[DD-r2SCAN] alpha-quartz SiO₂ (P3₂21), defect pair of an oxygen self-interstitial and zirconium incorporated on the silicon sublattice, spin-polarized, total moment 1 μB at charge state -1 and 0 μB at charge state -2, not the lowest-energy structure but a metastable one at charge state -2 (remark: such values missed their lab check): classical (Franck-Condon) emission energy for radiative electron capture at charge -1 = 1.91 eV, optical ionization energy (vertical) for electron detrapping from charge -2 = 6.94 eV, vertical PL energy, valence band hole captured by the defect at q = -2 = 3.64 eV, E_abs for hole photoemission to the valence band from q = -1 (vertical) = 8.67 eV
[rev-vdW-DF2] layer of adsorbed CH₃ on aluminum-terminated NiAl (100), A = 1.0 nm²: φ (coverage 1.0 nm⁻²) = 4.28 eV, mean Bader partial charge summed over each adsorbate, at 1.0 adsorbates per square nanometer = -0.75 e, φ (coverage 6.0 nm⁻²) = 4.52 eV, mean Bader partial charge summed over each adsorbate, at 6.0 adsorbates per square nanometer = -0.72 e, φ (coverage 7.0 nm⁻²) = 4.52 eV, mean Bader partial charge summed over each adsorbate, at 7.0 adsorbates per square nanometer = -0.72 e
[LAK ΔSCF on r2SCAN geometries] amorphous In-Ga oxide (In:Ga = 1:5), Ga atom (with a share of the trapped electrons; neighbours O at 1.95, 2.04 and 2.15 Å; nearest metal Ga at 2.50 Å; 1.75 Å from the defect) at an O vacancy holding one H (charge -1; as H on metal; the missing O was bonded to 3 Ga; nearest metals Ga at 1.8 Å, Ga at 1.8 Å, Ga at 2.0 Å, Ga at 3.3 Å and Ga at 3.6 Å) (remark: not checked against measurements; a learned potential made the glass; metals trap two of the electrons, and in HSE06 such forms are almost never as stable as charge +1; without the cell's charged background, about 0.2 eV higher per unit of positive charge): core-electron binding energy shift ΔCEBE of Ga 2p from the Ga mean in the defect-free film = -0.48 eV
[HSE06 (partly with r2SCAN force constants) + T-matrix and Boltzmann transport] ZnTe (F-43m), N on Te's site, charge -1, no free-carrier scattering (remark: the same calculation in r2SCAN missed its lab check on dopants that give free carriers; the defect's scattering is probably a little low): defect concentration giving ΔκL/κL,0 = −10% at 300 K = 1.9e+19 cm⁻³, defect concentration giving ΔκL/κL,0 = −50% at 300 K = 2.7e+20 cm⁻³
[r2SCAN+rVV10] AlN(101̄0) with all outermost Al and N atoms singly capped by F and H respectively, etch step *Al + *NH2 + HCl(g) → *Al-Cl + NH3(g) (HCl turning NH2 into NH3; once the site has reacted with 1 HCl), in-plane cell area of 0.93 nm² (remark: not checked against measurements; a higher saddle may lie on the way; includes the relief of any strain from the step before; the saddle covers only a later part of the step): activation energy from the adsorbed state = 2.33 eV, barrier height relative to the separated reactants = 1.94 eV
[r2SCAN meta-GGA] ordered Hf₀.₅Zr₀.₅O₂ (Pc), chromium incorporated on the hafnium sublattice, spin-polarized, total moment 2 μB at charge state 0 and 3 μB at charge state -1 (remark: the host also self-traps holes; from an extrapolated curve; such barriers missed their lab check, and real ones can be far lower): classical hole capture barrier at charge -1 from the configuration coordinate diagram = 0.03 eV
[r2SCAN+rVV10] polar orthorhombic Hf₀.₅Zr₀.₅O₂ (space group 29) with cation-site Pr at 6.25% and compensating O vacancies on 1.56% of the O sublattice, relaxed lattice parameters and positions (zero stress), one Hf₁₅Zr₁₅Pr₂O₆₃ SQS, no configurational averaging: volume per cation = 34.09 Å³, average polar anion displacement relative to the fluorite structure = 0.278 Å
[HSE06 ΔSCF on r2SCAN+rVV10 geometries] hydroxylated monoclinic HfO2(-111), with 2.3 terminal OH and 2.3 bridging OH per nm², N atom (bonded to 2 C and W, and to Hf of the surface; one of 2 alike) of intact adsorbed W(NtBu)2(NMe2)2, coverage 0.57 per nm² (remark: its lab check passed, but had no case like this; at best metastable, as a reacted form is lower): N 1s core-level binding energy (CLBE, from the surface's pre-adsorption vacuum level, aligned to one measured peak) = 403.11 eV
[RPBE] Ti diffusion along the Σ3 (110) twist grain boundary in bcc Mo (remark: the same calculation in r2SCAN missed its lab check): diffusion activation energy along [11̄2], including any defect formation = 3.61 eV, diffusion activation energy along [11̄1̄], including any defect formation = 3.36 eV, change in diffusion activation energy from bulk to boundary (direction of lowest activation energy) = -0.73 eV, Qgb − Qv + E_seg (minimum over directions, E_seg < 0 for segregation) = -0.58 eV
[HISS + one-dimensional multiphonon theory with HSE06 coupling] diamond (C), oxygen on a lattice site, spin-polarized, total moment 1 μB at charge state -1 and 0 μB at charge state -2 (remark: such values missed their lab check badly, and real capture can be far faster): σn (direct multiphonon, 300 K, q = -1) = 6.4e-19 cm²
[r2SCAN meta-GGA] gallium zinc oxide (amorphous, 1 Ga per 5 Zn), O atom (bonded to 4 Zn; 3.38 Å from the defect) at an O vacancy holding one H (charge -1; as H on metal; the missing O was bonded to 4 Zn; nearest metals Zn at 1.6 Å, Zn at 1.8 Å, Zn at 1.8 Å, Zn at 2.5 Å and Zn at 3.4 Å) (remark: not checked against measurements; a learned potential made the glass; metals trap two of the electrons, and in HSE06 such forms are almost never as stable as charge +1; without the cell's charged background, about 0.2 eV higher per unit of positive charge; with the core hole its sign may differ): initial-state O 1s core-level shift (CLS) from the mean O binding energy in the defect-free film = -0.03 eV, defect-induced initial-state shift in the O 1s binding energy of the same atom = -0.17 eV
[DD-PBE0 on HSE06 geometries] beta-Ga₂O₃ (C2/m), defect pair of lithium incorporated on the gallium sublattice and iron incorporated on the gallium sublattice, charge 0, spin 5/2, on the Ga site with 4 O at a mean 1.84 Å and the Ga site with 6 O at a mean 2.00 Å, about C1 symmetry, nucleus: Ga with 6 O at 1.92 to 2.09 Å, 5.61 Å from the atom with the most spin (remark: the isotropic part lacks core polarization): isotropic hf interaction constant a of ⁶⁹Ga = -12.3 MHz, ⁶⁹Ga anisotropic hyperfine parameter b (A∥ = a + 2b) = -0.18 MHz